{"formula": "Ti5Sn2As2", "sg": "Cmce", "xc": "r²SCAN", "Ti 3d partial density of states at the Fermi level per eV per Ti atom": 0.62, "Sn 5s partial density of states at the Fermi level per eV per Sn atom": 0.011, "Sn 5p partial density of states at the Fermi level per eV per Sn atom": 0.12, "As 4s partial density of states at the Fermi level per eV per As atom": 0.008, "As 4p partial density of states at the Fermi level per eV per As atom": 0.045}
{"formula": "RhAu5Zn6", "sg": "Immm", "xc": "r²SCAN", "theoretical band gap Eg [eV]": 0.0}
{"formula": "POF3", "sg": "P-3m1", "xc": "r2SCAN+rVV10", "effective mass of electrons [mₑ]": 0.64}
{"formula": "Rb2NaCrOF5", "sg": "Fmm2", "xc": "r2SCAN+U", "mean atomic volume [Å³ per atom]": 15}
{"formula": "ZrTe2 (zirconium ditelluride)", "sg": "C2/m", "xc": "r2SCAN+rVV10", "Zr 4d orbital occupancy per atom": 3.0, "EF-referenced center of mass of the occupied Zr 4d partial DOS [eV]": -2.84, "Te 5s orbital occupancy per atom": 1.8, "EF-referenced center of mass of the occupied Te 5s partial DOS [eV]": -11.73, "Te 5p orbital occupancy per atom": 4.3, "EF-referenced center of mass of the occupied Te 5p partial DOS [eV]": -3.43}
{"formula": "Cs2Pd3Te4", "sg": "Fmmm", "xc": "r2SCAN+rVV10", "theoretical band gap Eg [eV]": 0.7}
{"formula": "CaIrGa6", "sg": "P4/mmm", "xc": "r²SCAN", "density of states at the Fermi energy [per eV per atom]": 0.30}
{"formula": "BaAu5In2", "sg": "Immm", "xc": "r²SCAN", "Ba 5p orbital occupancy per atom": 6.0, "EF-referenced center of mass of the occupied Ba 5p partial DOS [eV]": -13.67, "Au 5d orbital occupancy per atom": 9.7, "EF-referenced center of mass of the occupied Au 5d partial DOS [eV]": -4.41, "In 5s orbital occupancy per atom": 1.5, "EF-referenced center of mass of the occupied In 5s partial DOS [eV]": -5.59}
{"formula": "Sr2ScPt3As4", "sg": "P-4m2", "xc": "r²SCAN", "reflectivity for light of wavelength 450 nm [%]": 38, "reflectivity for light of wavelength 550 nm [%]": 39, "reflectivity for light of wavelength 633 nm [%]": 36, "reflectivity for light of wavelength 650 nm [%]": 36}
{"formula": "Hf2Ni2InSb", "sg": "I-42d", "xc": "r2SCAN shifted to the HSE06 gap", "ordinary refractive index at 589 nm": 4.32, "index of refraction for c-polarized light (589 nm)": 4.54}
{"formula": "MgPtSn2", "sg": "P21/m", "xc": "r²SCAN", "mean net atomic charge of Mg from Bader analysis [e]": 1.56, "mean net atomic charge of Pt from Bader analysis [e]": -1.83, "mean net atomic charge of Sn from Bader analysis [e]": 0.14}
{"formula": "Sr6BiFe(BO3)6", "sg": "R-3", "xc": "r2SCAN+U", "Bi 6s orbital occupancy per atom": 1.9, "mean energy of the filled bismuth 6s states measured from the valence band edge [eV]": -7.93, "Bi 6p orbital occupancy per atom": 1.2, "mean energy of the filled bismuth 6p states measured from the valence band edge [eV]": -4.32, "Fe 3d orbital occupancy per atom": 5.6, "mean energy of the filled iron 3d states measured from the valence band edge [eV]": -6.12}